DFT results

compound & method & remark & sample-to-sample standard deviation of the long-range migration barrier out of the deepest site, charge state +1 [eV] \\
\hline
interstitial H in amorphous InGaZnO4 (cooled at 3 K/ps) & HISS & a learned potential made the glass; the activation energy is too high, to judge by measurements & 0.16 \\